Calculated properties

r2SCAN+rVV10 predicts that W_Hf near the interface of monolayer WSe2 capped with amorphous HfO2 (2.7 Å into the amorphous HfO2 from interface 1, at a site bonded to 7 O, Fermi level at the VBM of monolayer WSe2, against bcc W and hcp Hf) (remark: one site in one model; includes a wider rearrangement of the stack; not converged with the cell's size; not checked against measurements) has an E_f (q = -1) of 8.41 eV.

HSE06 ΔSCF on r2SCAN+rVV10 geometries gives a surface Al atom (bonded to 3 N, and to N of the adsorbate; 0.1 Å above the adsorbate-free surface's top heavy atom; one of 3 alike) beside reacted W(NtBu)2(NMe2)2 (split into C10H24N3W (on Al and N) and C2H6N (on Al)) on bare AlN(10-10) (coverage 0.59 per nm²) (remark: its lab check passed, but had no case like this; its calibration, in a metal, may not carry over; other products may be lower) an EB(Al 2p3/2) (adsorbate-free surface E_vac = 0, calibrated to one experimental line) of 77.53 eV.

HSE06 on r2SCAN geometries (VASP) predicts that H interstitial at the (111) intrinsic stacking fault in C (carbon) in Fd-3m (charge +1) (remark: not checked against measurements; a relaxation didn't converge) has a minimum segregation energy over the fault sites (E_seg < 0 when bound) of -0.187 eV.

r2SCAN on HSE06 geometries predicts that the germanium-fluorine pair (Ge(Zr)–F(O)) in monoclinic zirconia (charge 0, spin 1/2, on the O site with 3 Zr at a mean 2.09 Å, about C1 symmetry, nucleus: O with 1 Ge at 1.89 Å and 3 Zr at 2.18 to 2.32 Å, 1.89 Å from the atom with the most spin) (remark: this charge is never the stable one) has a ¹⁷O nuclear quadrupole coupling e²Qq/h of -3.67 MHz and a spin density integrated over the atom's Voronoi cell of 0.044 electrons.

optB88-vdW//rev-vdW-DF2 predicts that bond cleavage in adsorbed SiF2I2 yielding SiF2I* + I* on the Mo/Si termination of tetragonal MoSi2(110) (remark: the same calculation in rev-vdW-DF2 missed its lab check) has a barrier height from the adsorbed reactant to the transition state of 0.07 eV and a transition-state energy relative to the gas-phase reactant of -2.12 eV.

r2SCAN gives a Zn atom (bonded to 4 O; 2.02 Å from the defect) at an O vacancy holding one H (charge +1; as H on metal; the missing O was bonded to 2 In and 2 Zn; nearest metals Zn at 2.0 Å, Zn at 2.0 Å, In at 2.2 Å, In at 2.9 Å and Zn at 3.2 Å) in amorphous In-Zn oxide (In:Zn = 1:5) (remark: not checked against measurements; a learned potential made the glass; without the cell's charged background, about 0.2 eV higher per unit of positive charge; with the core hole its sign may differ) a Zn 1s XPS binding energy shift (initial-state approximation) referenced to the mean of all Zn sites in the defect-free film of 0.27 eV and an initial-state Zn 1s core-level shift (CLS) from the same atom's binding energy in the pristine structure of 0.42 eV.

r2SCAN+rVV10 gives H at the coincidence interface between Mo(110) and bilayer graphene (most stable site, one solute atom per 1.12 nm², matched at 16:22 surface cells, rotated by 6.2°, graphene strained by -0.1% and -2.6%) (remark: an idealized interface, with no sites tried inside the graphene) a minimum H-Mo distance from the solute of 1.88 Å, a minimum H-C distance from the solute of 2.31 Å, an atoms-in-molecules (AIM) charge of the H solute atom of -0.47 e and a V_Voronoi of the H solute of 10.3 Å^3.

PBEsol on r2SCAN geometries predicts that the recoil ejection of S2MoF3 from the surface of monolayer of MoS2, then modified (added F: 2.9 per nm²) (kick along the outward normal to the group S2MoF3 as a whole, which has 2 S-Mo bonds to the surface and whose S lies 3.93 Å below the highest atom, 1.40 nm² cell at 0 K) (remark: not checked against measurements) has a single-point removal energy of neutral S2MoF3 with no geometry optimization of 3.48 eV.

r2SCAN gives an O atom (bonded to 3 In; 3.60 Å from the defect) at interstitial H (charge -1; as H on metal; nearest metals In at 1.8 Å, Zn at 2.6 Å, In at 3.1 Å, Zn at 3.1 Å and Zn at 3.1 Å) in amorphous indium-zinc oxide (1:1 In:Zn) (remark: such values missed their lab check; a learned potential made the glass; usually not the lowest form at this charge) a NQCC C_Q for ¹⁷O of 6.35 MHz and an EFG asymmetry parameter η of 0.27.

HSE06 predicts that the oxygen-tin pair (O(i)–Sn(Hf)) in monoclinic hafnium oxide (charge +1, spin 1/2, about C1 symmetry, nucleus: O with 1 O at 1.37 Å and 2 Hf at 2.16 to 2.55 Å, part of the defect and with the most spin) (remark: the sign means little, as η is near 1) has a ¹⁷O nuclear quadrupole coupling e²Qq/h of 14.4 MHz and an EFG asymmetry parameter η of 0.98.

ωB97X-D3(BJ) predicts that gas-phase ligand exchange between WO2Cl2 and Ga(CH3)3 to form WO2(CH3)Cl and Ga(CH3)2Cl has a relative entropy of the transition state with respect to the separated reactants at 298 K and 1 bar, singlet pathway of -200.9 J/(mol K) and a zero-point contribution to the transition-state enthalpy relative to the separated reactants, singlet path of 7.3 kJ mol⁻¹.

r2SCAN predicts that interstitial Ar in ZrSi2 in Cmcm (Ar takes a site of Si and pushes that atom out, under 1 bar of Ar, if no compound forms) (remark: not checked against measurements) has a log₁₀ ceq (dissolved Ar atoms per host atom, T = 100 °C) of -117.4, a log₁₀ ceq (dissolved Ar atoms per host atom, T = 400 °C) of -68.0 and a log₁₀ ceq (dissolved Ar atoms per host atom, T = 800 °C) of -45.1.

LDA gives a bilayer of GaSe-type GaInTe2 (Te-Ga-In-Te from the bottom) on GaSe-type GaInTe2 (Te-In-Ga-Te from the bottom) in AbbA BaaB stacking (sites lettered from the bottom, anions in capitals) (remark: not checked against measurements) a vacuum-aligned VBM (upper-side vacuum) of -5.176 eV and an energy of the conduction band bottom with the top-side vacuum level set to zero of -4.476 eV.

DD-PBE0 on HSE06 geometries predicts that the tellurium-silicon pair (Te(P)–Si(Ga)) in zinc-blende gallium phosphide (charge +1, spin 1/2, about C3v symmetry, nucleus: P with 4 Ga at 2.36 Å, 5.52 Å from the atom with the most spin, mean of 3 alike) (remark: this charge is never the stable one) has a spin density integrated over the atom's Voronoi cell of 0.011 electrons.

rev-vdW-DF2//r2SCAN+rVV10 predicts that the reaction Mn* + 2 Cl* + Hacnac(g) → Mn vacancy + MnCl(acnac)(g) + HCl(g) (acnac = 4-iminopent-2-en-2-olate) at a top Mn atom (originally bonded to 5 Cl) on (10-14) MnCl2 (1.58 nm² cell) (remark: r2SCAN+rVV10 missed its lab check on which materials etch) has an overall energy of reaction per atom etched of 2.30 eV.

PBEsol ΔSCF on r2SCAN+rVV10 geometries gives a Cl atom (in Cl3Si; bonded to Si; Cl-Si 2.05 Å) of the adsorbed product of the step Si2Cl6 → SiCl3* + SiCl3* (SiCl3 = trichlorosilyl) on O-precovered Ru(0001) (0.25 ML, hcp sites, 2×2) (coverage 0.99 per nm²) (remark: not checked against measurements; the product may have lower forms) a Cl 2p3/2 BE shift (after adding the work function of the surface without adsorbates, reference: Cl attached to Si in Si2Cl6 vapor) of -1.80 eV.

harmonic transition-state theory on r2SCAN+rVV10//rev-vdW-DF2 gives H2 dissociation (H2* → 2 H*) on Ir(211) with 2.2 preadsorbed acac ligands per nm² (1.82 nm² cell, acac: acetylacetonate) (remark: the same calculation in rev-vdW-DF2 missed its lab check on clean surfaces' barriers; it may split as it lands; the saddle is mainly another motion than the bond's breaking) a decadic logarithm of the forward rate coefficient in s⁻¹ at 200 °C of 10.5, a decadic logarithm of the forward rate coefficient in s⁻¹ at 300 °C of 10.7 and a decadic logarithm of the forward rate coefficient in s⁻¹ at 400 °C of 10.8.

r2SCAN predicts that O_C near the interface of SiO2 with the polar (0001) and (000-1) faces of 4H-SiC (4.2 Å into the 4H-SiC from interface 1, the Si face, (0001), of 4H-SiC against SiO2) (remark: one site in one model; the same calculation in HSE06 missed its lab check) has an ε(+2/+1) − E_VBM, 4H-SiC of 1.39 eV and an ε(+1/0) − E_VBM, 4H-SiC of 1.91 eV.

r2SCAN gives a metal with a share of the trapped electrons at an O vacancy (charge 0) in a-InGaZnO (In:Ga:Zn = 1:1:2) (remark: such values missed their lab check, which had only other elements; a learned potential made the glass; some sites may ionize in a larger cell; some sites aren't minima in HSE06; some sites include a lasting rearrangement of the glass) a mean absolute nuclear quadrupole coupling constant C_Q of indium-115 across 17 sites where that atom is indium of 258 MHz, a min. absolute ¹¹⁵In QCC (C_Q, 17 In sites) of 91 MHz, a ¹¹⁵In C_Q magnitude (max. of 17 In sites) of 429 MHz, a 1σ variation over 17 In sites in the unsigned ¹¹⁵In NMR quadrupolar coupling C_Q of 102 MHz, a mean absolute ¹¹⁵In NQCC (C_Q) for the 12 sites with 4 O in the first coordination shell of 266 MHz and a mean absolute ¹¹⁵In NQCC (C_Q) for the 3 sites with 5 O in the first coordination shell of 173 MHz.

DD-r2SCAN predicts that indium replacing aluminum (In(Al)) in corundum (alumina) (net spin 1 μB at charge +1 and 0 μB at charge 0) has an E(0/+1) - E_VBM of 1.19 eV and an E_CBM - E(0/+1) of 8.95 eV.

RPBE predicts that a single In atom adsorbed at the B step edge (triangular microfacet) of Zn(0001) (remark: the same calculation in r2SCAN+rVV10 missed its lab check on metal adatoms) has an adatom binding energy at the foot of the step, relative to the free atom (negative if bound) of -1.920 eV.

PBEsol on r2SCAN geometries gives magnesium replacing silicon (Mg(Si)) in TiSi2 (titanium disilicide) in Cmcm (the lowest of the inequivalent sites) (remark: not checked against measurements) a heat of solution of magnesium (references: bulk Mg and bulk Si) of 0.99 eV.

HSE06-D3(BJ)//r2SCAN+rVV10 with a ωB97M-V cluster correction gives the etch step (*Si)(*SiH)2SiF + HF(g) + H2O(g) → (*Si)(*SiH)SiF2 + *SiH2 + H2O(g) (HF breaking the Si-Si chain bond, with H2O as the proton's relay) on Si(110) with a monolayer of H (one on each outermost Si atom) (1.25 nm² cell) (remark: r2SCAN+rVV10 missed its lab check on barriers; a lower path may exist) a reaction barrier measured from the adsorbed initial state of 2.13 eV, a transition-state energy minus the sum of the isolated reactant energies of 1.37 eV and a transition-state energy relative to the adsorbed products of 1.99 eV.

ωB97M-V//r2SCAN+rVV10 gives the reaction Ni* + F* + SiH4(g) → NiH* + SiH3F(g) at a top Ni atom (originally bonded to 5 F) on (110) NiF2 (1.20 nm² cell) (remark: not checked against measurements) an energy of reaction for ligand uptake of 0.11 eV.